{"formula": "wurtzite GaN", "sg": "P6₃mc", "case": "+2.4% uniaxial strain along [1-100], other dimensions held", "xc": "PET-MAD-S 1.6 (machine-learned potential)", "strain energy [meV/atom]": 6.881, "σ (uniaxial, tension positive) [GPa]": 7.981}
{"formula": "VMnAl2", "sg": "F-43m", "case": "-1% uniaxial strain along [110]", "xc": "DFT (PBEsol)", "strain energy [meV/atom]": 0.687, "σ (uniaxial, tension positive) [GPa]": -1.734}
{"formula": "MgZn₅S₄Se₂", "sg": "P3m1", "case": "+2% biaxial strain in the (0001) plane", "xc": "MACE-MPA-0 (machine-learned potential)", "strain energy [meV/atom]": 6.428, "average in-plane normal stress (+ tensile, − compressive) [GPa]": 2.279}
{"formula": "ordered PtSe₀.₅S₀.₅", "sg": "Fmmm", "case": "-2.25% uniaxial strain along [100], other dimensions held", "xc": "r2SCAN meta-GGA", "strain energy [meV/atom]": 6.194, "σ (uniaxial, tension positive) [GPa]": -4.452}
{"formula": "rhombohedral BiFeO3", "sg": "R3c", "case": "-3% biaxial strain in the (0001) plane, other dimensions held", "xc": "MACE-MPA-0 (machine-learned potential)", "strain energy [meV/atom]": 23.75, "average in-plane normal stress (+ tensile, − compressive) [GPa]": -9.881}
{"formula": "AlP", "sg": "P4₂/mnm", "case": "-1.5% uniaxial strain along [001]", "xc": "DFT (PBEsol)", "strain energy [meV/atom]": 1.900, "σ (uniaxial, tension positive) [GPa]": -1.869}
{"formula": "InAl₃N₃P", "sg": "Pm", "case": "-0.75% biaxial strain in the (001) plane", "xc": "DFT (PBEsol)", "strain energy [meV/atom]": 1.423, "average in-plane normal stress (+ tensile, − compressive) [GPa]": -2.103}
{"formula": "ordered MgS₀.₅Te₀.₅", "sg": "R3m", "case": "+4.5% biaxial strain in the (0001) plane", "xc": "AM05", "strain energy [meV/atom]": 25.87, "average in-plane normal stress (+ tensile, − compressive) [GPa]": 3.029}
{"formula": "Bi2Sb2S3Te3", "sg": "R-3m", "case": "+6.75% shear strain between [1-100] and [0001]", "xc": "PET-MAD-S 1.6+D3(BJ) (machine-learned potential)", "strain energy [meV/atom]": 8.680, "shear stress [GPa]": 1.379}
{"formula": "K2Na2MgZn3P4", "sg": "Fmm2", "case": "+1% uniaxial strain along [100]", "xc": "MACE-MPA-0 (machine-learned potential)", "strain energy [meV/atom]": 0.425, "σ (uniaxial, tension positive) [GPa]": 0.616}
{"formula": "BaHBrCl", "sg": "Pm", "case": "+1% biaxial strain in the (001) plane, other dimensions held", "xc": "r2SCAN+D4", "strain energy [meV/atom]": 1.140, "average in-plane normal stress (+ tensile, − compressive) [GPa]": 0.671}
{"formula": "HfS₃", "sg": "P2₁/m", "case": "-1.5% uniaxial strain along [010]", "xc": "optB88-vdW", "strain energy [meV/atom]": 2.248, "σ (uniaxial, tension positive) [GPa]": -2.363}